First-principles data

crystal; case; theory; remark; result
amorphous SiO2 with 4.1 OH per nm²; F atom (bonded to O of the surface) of reacted F2 (split into F (on Si) and FHO (with OH from the slab, with no bond to the surface)), coverage 0.69 per nm²; r2SCAN on r2SCAN+rVV10 geometries; "one small patch, and a learned potential made the glass; the surface is metastable, as it has a lower form; other products may be lower; less sure, as electrons probably drifted into a level that the hole pulls down"; "q_Bader(F) with the core hole (hole charge included) 0.19 e; adsorbate's uptake of Bader electrons in response to core ionisation (overstates the charge transfer) 0.61"
hydroxylated m-HfO₂(1̄11) slab with 2.3 singly coordinated and 2.3 bridge-bonded OH groups per nm² of surface; "F atom (bonded to B, and to Hf of the surface; one of 2 alike) of intact adsorbed BF3, adsorbed at a surface density of 0.76 × 10¹⁴ per cm²"; r2SCAN on r2SCAN+rVV10 geometries; -; "net Bader charge of the fluorine atom in the ground state -0.82 e; q_Bader(F) with the core hole (hole charge included) -0.03 e; adsorbate's uptake of Bader electrons in response to core ionisation (overstates the charge transfer) 0.16; spread of the F 1s initial-state shifts across like atoms (highest minus lowest) 0.11 eV"
non-crystalline Al₂O₃ carrying 7.2 fluorine atoms per nm² of surface; F atom (bonded to Mo, and to Al of the surface) of intact adsorbed MoF6, adsorbed at a surface density of 0.90 × 10¹⁴ per cm²; r2SCAN on r2SCAN+rVV10 geometries; "one small patch, and a learned potential made the glass; the surface is metastable, as it has a lower form; at best metastable, as a reacted form is lower"; net Bader charge of the fluorine atom in the ground state -0.71 e
(2×1)-reconstructed Si(100) surface with each dimer atom capped by one F; "surface F atom (bonded to Si; 0.5 Å below the adsorbate-free surface's top heavy atom) beside intact adsorbed MoO2Cl2, adsorbed at a surface density of 0.85 × 10¹⁴ per cm²"; r2SCAN on r2SCAN+rVV10 geometries; a bond of the surface opens; "net Bader charge of the fluorine atom in the ground state -0.86 e; q_Bader(F) with the core hole (hole charge included) -0.06 e"